DFT results

We ran r2SCAN on HSE06 geometries on the As_Si-S_Si complex in Si (charge 0, spin 1/2, about Cs symmetry, nucleus: Si with 4 Si at 2.36 to 2.37 Å, 5.88 Å from the atom with the most spin, mean of 2 alike) (remark: the cell is far too small for this state; the isotropic part lacks core polarization) and found that its isotropic ²⁹Si hyperfine coupling a is -19.1 MHz and its axial ²⁹Si hyperfine coupling b (A∥ = a + 2b) is -0.51 MHz.

When the B_C-Cl_C complex in 4H-SiC (4H polytype, charge +1, spin 1/2, on the hexagonal site of C and the quasi-cubic site of C, about Cs symmetry, nucleus: Si with 4 C at 1.88 to 1.91 Å and 1 Si at 2.61 Å, 2.61 Å from the atom with the most spin) is calculated with HSE06 (remark: rough, as it's sensitive to the k-mesh; the isotropic part lacks core polarization), the isotropic ²⁹Si hyperfine coupling a is -13.8 MHz and the axial ²⁹Si hyperfine coupling b (A∥ = a + 2b) is -1.09 MHz.

We ran DD-PBE0 on HSE06 geometries on the P_Ge-Oᵢ complex in zinc-blende Si₀.₅Ge₀.₅ (space group F4̄3m, cubic) (an ordered alloy, charge 0, spin 1/2, about Cs symmetry, nucleus: Si with 4 Ge at 2.40 to 2.41 Å, 5.94 Å from the atom with the most spin, mean of 2 alike) (remark: this charge is never the stable one; probably depends on the cell's size; sensitive to the k-mesh; the isotropic part lacks core polarization) and found that its isotropic ²⁹Si hyperfine coupling a is -19.5 MHz and its axial ²⁹Si hyperfine coupling b (A∥ = a + 2b) is -0.85 MHz.

When Fe on Hf's site in HfSiO4 (space group I41/amd) (charge -1, spin 5/2, about D2d symmetry, nucleus: Si with 4 O at 1.61 to 1.64 Å, 2.99 Å from the atom with the most spin, mean of 2 alike) is calculated with HSE06 (remark: the isotropic part lacks core polarization), the isotropic ²⁹Si hyperfine coupling a is 1.20 MHz and the axial ²⁹Si hyperfine coupling b (A∥ = a + 2b) is -0.52 MHz.

We ran HSE06 on C on Si's site next to Ti on Si's site in beta-Si3N4 (space group P63/m) (charge -3, spin 1/2, about C1 symmetry, nucleus: Si with 4 N at 1.65 to 1.75 Å, 3.08 Å from the atom with the most spin) (remark: the isotropic part lacks core polarization) and found that its isotropic ²⁹Si hyperfine coupling a is -18.5 MHz and its axial ²⁹Si hyperfine coupling b (A∥ = a + 2b) is -1.16 MHz.

When the point defect Co_Si in sinoite (Si₂N₂O) (charge -2, spin 3/2, about C1 symmetry, nucleus: Si with 1 O at 1.64 Å and 3 N at 1.65 to 1.75 Å, 3.16 Å from the atom with the most spin) is calculated with HSE06 (remark: the isotropic part lacks core polarization), the isotropic ²⁹Si hyperfine coupling a is -0.83 MHz and the axial ²⁹Si hyperfine coupling b (A∥ = a + 2b) is -0.37 MHz.